Calculated properties

Q: What does LDA on r²SCAN+rVV10 geometries give for N in place of O at the 180° domain wall on (010) in polar orthorhombic (Pca21) Hf0.5Zr0.5O2 (with the tetragonal pattern reversed and the polar layers in register, which is locally Pbca, cations ordered in planes that alternate along c, at +1% biaxial strain across the polar axis, charge -1, defect at (0.25, 0.75, 0.25) of the non-polar parent's cell, 3-fold O site, one defect per 53 Å² of wall) (remark: not checked against measurements; uncorrected for its images' field, which can attract the wall)?
A: The defect-to-DW binding energy (positive means attraction) is 0.051 eV and the absolute energy difference between the two domains is 0.000 eV.

Q: What does r²SCAN+rVV10 give for Sc in place of Ga paired with O in place of N at the 180° domain wall on (21-30) in wurtzite GaN (an IDB* with a kink every 2½ cells, whose step moves those kinks, charge +1, defect at (0.333, 0.667, 0) and (0.333, 0.667, -0.5) of the non-polar parent's cell, one defect per 87 Å² of wall) (remark: not checked against measurements; uncorrected for its images' field, which can attract the wall)?
A: The defect-to-DW binding energy (positive means attraction) is 0.098 eV and the absolute energy difference between the two domains is 0.305 eV.

Task: estimate the PBEsol on r²SCAN+rVV10 geometries result for Sc in place of Al paired with Sc in place of Al at the 180° domain wall on (10-10) in wurtzite AlN (the zigzag inversion boundary IDB*, charge 0, defect at (0.333, 0.667, 0) and (-0.333, 0.333, 0.5) of the non-polar parent's cell, one defect per 93 Å² of wall) (remark: not checked against measurements).
Answer: defect-to-DW binding energy (positive means attraction) 0.066 eV and absolute energy difference between the two domains 0.001 eV

Q: What does PBEsol on r²SCAN+rVV10 geometries give for N in place of O at the 180° domain wall on (100) in tetragonal BaTiO3 (with a and b clamped to SrTiO3, charge -1, defect at (0.5, 0.5, 0) of the non-polar parent's cell, one defect per 65 Å² of wall) (remark: not checked against measurements; uncorrected for its images' field, which can attract the wall)?
A: The defect-to-DW binding energy (positive means attraction) is 0.010 eV and the absolute energy difference between the two domains is 0.000 eV.

Task: estimate the HSE06 on r²SCAN+rVV10 geometries result for an Al_Hf–V_O pair at the 180° domain wall lying in the (010) plane of the polar o-phase (Pca2₁) of Hf₀.₅Zr₀.₅O₂ (tetragonal distortion pattern retained, polar layers in registry, alternating cation planes along [001], q = +1, defect pair at fractional coordinates (0, 0, 0) and (-0.25, -0.25, -0.25) of the nonpolar parent, 3-coordinate O site, 53 Å² of wall per pair) (remark: not checked against measurements; the defect partly reverses its neighbours; the wall slides freely from some places; uncorrected for its images' field, which can attract the wall).
Answer: defect-to-DW binding energy (positive means attraction) 0.810 eV

Task: estimate the r²SCAN+rVV10 result for an Gd_Hf–V_O pair at the 180° domain wall lying in the (010) plane of the polar o-phase (Pca2₁) of HfO₂ (Pbca-type DW (tetragonal-mode reversal, no polar-layer shift), charge state +1, complex at (0, 0, 0) and (0.25, -0.25, 0.25) of the nonpolar parent, 3-coordinate O site, 53 Å² of DW per complex) (remark: not checked against measurements; uncorrected for its images' field, which can attract the wall).
Answer: defect-to-DW binding energy (positive means attraction) 0.041 eV and absolute energy difference between the two domains 0.000 eV

Task: estimate the HSE06 on r²SCAN+rVV10 geometries result for V_N at a (10-10) 180° domain wall in wurtzite AlN (zigzag wall with the IDB* structure, biaxial strain ⊥ c = -2%, q = +1, wall area 92 Å²/defect) (remark: not checked against measurements; uncorrected for its images' field, which can attract the wall).
Answer: defect-to-DW binding energy (positive means attraction) 0.257 eV and absolute energy difference between the two domains 0.000 eV

Task: estimate the r²SCAN on r²SCAN+rVV10 geometries result for magnesium substituting for aluminum at the 180-degree domain wall on (10-10) in wurtzite AlN (zigzag IDB* wall, defect charge q = -1, A_wall = 93 Å² per defect) (remark: not checked against measurements; uncorrected for its images' field, which can attract the wall).
Answer: defect-to-DW binding energy (positive means attraction) 0.078 eV and absolute energy difference between the two domains 0.000 eV

Task: estimate the HSE06 on r²SCAN+rVV10 geometries result for Si in place of Hf at the 180° domain wall on (110) in polar orthorhombic (Pca21) Hf0.5Zr0.5O2 (with the tetragonal pattern reversed and the polar layers in register, cations ordered in planes that alternate along c, charge 0, defect at (0, 0, 0) of the non-polar parent's cell, one defect per 74 Å² of wall) (remark: not checked against measurements; the wall is held partway through a step, so it depends on the defects' spacing).
Answer: defect-to-DW binding energy (positive means attraction) 0.432 eV

Q: What does PBEsol on r²SCAN+rVV10 geometries give for V_O at a (10-10) 180° domain wall in wurtzite ZnO (zigzag IDB* wall, defect charge q = +2, A_wall = 201 Å² per defect) (remark: not checked against measurements; uncorrected for its images' field, which can attract the wall)?
A: The defect-to-DW binding energy (positive means attraction) is 0.257 eV and the absolute energy difference between the two domains is 0.002 eV.

Q: What does r²SCAN on r²SCAN+rVV10 geometries give for Sc substituting for Ga paired with an N vacancy at the 180° domain wall on (21-30) in wurtzite GaN (IDB* inversion domain boundary, kinks every 2½ unit cells, wall step by motion of these kinks, defect charge +1, positions (0.333, 0.667, 0) and (-0.333, 0.333, 0) in units of the nonpolar parent's lattice vectors, 1 defect per 87 Å² of wall) (remark: not checked against measurements; uncorrected for its images' field, which can attract the wall)?
A: The defect-to-DW binding energy (positive means attraction) is 0.463 eV and the absolute energy difference between the two domains is 0.000 eV.

Task: estimate the r²SCAN+rVV10 result for La_Hf at the 180° domain wall on (100) in polar orthorhombic HfO₂ (space group Pca2_1) (with the tetragonal pattern reversed and the polar layers in register, charge -1, defect at (0, 0, 0) of the non-polar parent's cell, one defect per 51 Å² of wall) (remark: not checked against measurements; uncorrected for its images' field, which can attract the wall).
Answer: defect-to-DW binding energy (positive means attraction) 0.435 eV and absolute energy difference between the two domains 0.004 eV

Q: What does r²SCAN+rVV10 give for N_O at the 180° domain wall on (010) in polar orthorhombic HfO₂ (space group Pca2_1) (DW type: tetragonal pattern conserved with no polar-layer offset, charge: -1, defect position in nonpolar parent cell: (0.25, 0.75, 0.25), site: 3-fold O, DW area per defect: 106 Å²) (remark: not checked against measurements; uncorrected for its images' field, which can attract the wall)?
A: The defect-to-DW binding energy (positive means attraction) is 0.125 eV and the absolute energy difference between the two domains is 0.002 eV.

Q: What does r²SCAN on r²SCAN+rVV10 geometries give for neodymium substituting for aluminum at the 180-degree domain wall on (11-20) in wurtzite AlN (inversion domain boundary of armchair type, q = 0, areal defect density 1/(107 Å²)) (remark: not checked against measurements)?
A: The defect-to-DW binding energy (positive means attraction) is 0.045 eV and the absolute energy difference between the two domains is 0.000 eV.

Task: estimate the PBEsol on r²SCAN+rVV10 geometries result for F_O at the 180° domain wall on (010) in polar orthorhombic Hf₀.₅Zr₀.₅O₂ (space group Pca2_1) (with the tetragonal pattern reversed and the polar layers in register, which is locally Pbca, cations ordered in planes that alternate along c, charge +1, defect at (0.25, 0.25, 0.25) of the non-polar parent's cell, 4-fold O site, one defect per 53 Å² of wall) (remark: not checked against measurements; uncorrected for its images' field, which can attract the wall).
Answer: defect-to-DW binding energy (positive means attraction) 0.001 eV and absolute energy difference between the two domains 0.009 eV

Task: estimate the LDA on r²SCAN+rVV10 geometries result for Sc dopant on the Ti sublattice at the (100)-plane 180° domain wall in tetragonal PbTiO₃ (strained to match SrTiO₃ in a and b, defect carrying charge -1 at (0.5, 0.5, 0.5) in units of the non-polar parent's lattice vectors, sheet density of one defect per 65 Å² of wall) (remark: not checked against measurements; uncorrected for its images' field, which can attract the wall).
Answer: defect-to-DW binding energy (positive means attraction) 0.111 eV and absolute energy difference between the two domains 0.001 eV

Q: What does PBEsol on r²SCAN+rVV10 geometries give for B in place of Al paired with O in place of N at the 180° domain wall on (10-10) in wurtzite AlN (the zigzag inversion boundary IDB*, charge +1, defect at (0.333, 0.667, 0) and (0.333, 0.667, -0.5) of the non-polar parent's cell, one defect per 93 Å² of wall) (remark: not checked against measurements; uncorrected for its images' field, which can attract the wall)?
A: The defect-to-DW binding energy (positive means attraction) is -0.002 eV and the absolute energy difference between the two domains is 0.443 eV.

Task: estimate the r²SCAN on r²SCAN+rVV10 geometries result for La in place of Zr at the 180° domain wall on (100) in polar orthorhombic (Pca21) ZrO2 (with the tetragonal pattern kept and the polar layers in register, charge -1, defect at (0, 0, 0) of the non-polar parent's cell, one defect per 51 Å² of wall) (remark: not checked against measurements; the wall slides freely from some places; the fixed cell favours places midway through a step; uncorrected for its images' field, which can attract the wall).
Answer: defect-to-DW binding energy (positive means attraction) 0.158 eV

Task: estimate the HSE06 on r²SCAN+rVV10 geometries result for Si in place of Al at the 180° domain wall on (21-30) in wurtzite AlN (an IDB* with a kink every 2½ cells, whose step moves those kinks, charge +1, one defect per 82 Å² of wall) (remark: not checked against measurements; uncorrected for its images' field, which can attract the wall).
Answer: defect-to-DW binding energy (positive means attraction) 0.095 eV and absolute energy difference between the two domains 0.000 eV

Task: estimate the HSE06 on r²SCAN+rVV10 geometries result for a proton bound to O at the 180° domain wall on (11-20) in R3c LiNbO3 (the Y wall, charge +1, defect at (0.625, 0.875, 0.25) of the non-polar parent's rhombohedral cell, one defect per 82 Å² of wall) (remark: not checked against measurements; uncorrected for its images' field, which can attract the wall).
Answer: defect-to-DW binding energy (positive means attraction) 0.105 eV and absolute energy difference between the two domains 0.017 eV

Q: What does r²SCAN on r²SCAN+rVV10 geometries give for Al in place of Hf at the 180° domain wall on (100) in polar orthorhombic (Pca21) HfO2 (with the tetragonal pattern reversed and the polar layers in register, charge -1, defect at (0, 0, 0) of the non-polar parent's cell, one defect per 51 Å² of wall) (remark: not checked against measurements; the wall slides freely from some places; the wall is held partway through a step, so it depends on the defects' spacing; uncorrected for its images' field, which can attract the wall)?
A: The defect-to-DW binding energy (positive means attraction) is 0.277 eV.

Task: estimate the PBEsol on r²SCAN+rVV10 geometries result for hafnium substituting for aluminum at the 180-degree domain wall on (21-30) in wurtzite AlN (IDB* wall with kinks 2½ cells apart that move as it steps, under +4% biaxial strain transverse to the polar axis, one defect of charge +1 per 83 Å² of wall) (remark: not checked against measurements; uncorrected for its images' field, which can attract the wall).
Answer: defect-to-DW binding energy (positive means attraction) 0.140 eV and absolute energy difference between the two domains 0.000 eV

Q: What does PBEsol on r²SCAN+rVV10 geometries give for Si in place of Al paired with C in place of N at the 180° domain wall on (10-10) in wurtzite AlN (the zigzag inversion boundary IDB*, charge 0, defect at (0.333, 0.667, 0) and (-0.333, 0.333, 0) of the non-polar parent's cell, one defect per 93 Å² of wall) (remark: not checked against measurements)?
A: The defect-to-DW binding energy (positive means attraction) is 0.055 eV and the absolute energy difference between the two domains is 0.000 eV.

Task: estimate the r²SCAN+rVV10 result for Sn dopant on the Ti sublattice at the (100)-plane 180° domain wall in tetragonal BaTiO₃ (strained to match SrTiO₃ in a and b, defect carrying charge 0 at (0.5, 0.5, 0.5) in units of the non-polar parent's lattice vectors, sheet density of one defect per 65 Å² of wall) (remark: not checked against measurements; the defect partly reverses its neighbours).
Answer: defect-to-DW binding energy (positive means attraction) 0.033 eV and absolute energy difference between the two domains 0.000 eV